Simulation summary

| Crystal | System | Functional | Remark | Result |
|---|---|---|---|---|
| monoclinic β-Ga$_2$O$_3$ (C2/m) with 8.33% of the Ga atoms replaced by Pb (3.2×10²¹ cm⁻³) | neutral dopant in a periodic supercell, site coordinated by 6 O, undoped r2SCAN lattice parameters, C$_s$ site symmetry, without SOC | r2SCAN | not checked against measurements; its carriers are neither clearly free nor bound | magnetic moment per dopant 0.84 μB; magnetic moment on Pb 0.29 μB; magnetic moment on Pb's neighbors 0.51 μB |
| Pb-doped InAs (F-43m, 2.8×10²⁰ cm⁻³, 1.56% of In sites substituted) | periodic impurity array (q = 0), undoped r2SCAN+rVV10 latt. params., w/o SOC | TASK on r2SCAN geometries | not checked against measurements; dopant states pin the Fermi level, so the carrier count is an estimate | magnetic moment per dopant 0.78 μB; magnetic moment on Pb 0.11 μB; magnetic moment on Pb's neighbors 0.30 μB |
| GaAs:Zr (F-43m, [Zr] = 1.4×10²¹ cm⁻³, 6.25% of the Ga sublattice) | neutral dopants on a regular lattice, r2SCAN cell of the dopant-free crystal, SOC off | HSE06 on r2SCAN geometries | not checked against measurements | magnetic moment per dopant 1 μB; magnetic moment on Zr 0.51 μB; magnetic moment on Zr's neighbors -0.05 μB |
| cubic BN (F-43m) with C on 1.56% of the N sites (1.3×10²¹ cm⁻³) | periodic array of neutral dopants, at the undoped r2SCAN lattice, site symmetry 3m, no spin-orbit coupling | TASK on r2SCAN geometries | not checked against measurements; another form is close in energy, and other methods may prefer it | magnetic moment per dopant 1 μB; magnetic moment on C 0.25 μB; magnetic moment on C's neighbors 0.09 μB |
| Ta_Ge-doped rutile-type GeO$_2$ (P42/mnm) at 6.25% Ge-site occupancy (2.2×10^21 cm^-3) | neutral dopants on a regular lattice, r2SCAN cell of the dopant-free crystal, SOC off | LAK on r2SCAN geometries | not checked against measurements | magnetic moment per dopant 0.99 μB; magnetic moment on Ta 0.70 μB; magnetic moment on Ta's neighbors -0.05 μB |
| Ga-doped cubic ZnS (F-43m) with 1.56% of the Zn sites substituted (4.0×10²⁰ cm⁻³) | neutral dopants on a regular lattice, r2SCAN cell of the dopant-free crystal, SOC off | LAK on r2SCAN geometries | not checked against measurements | magnetic moment per dopant 1 μB; magnetic moment on Ga 0.34 μB; magnetic moment on Ga's neighbors 0.37 μB |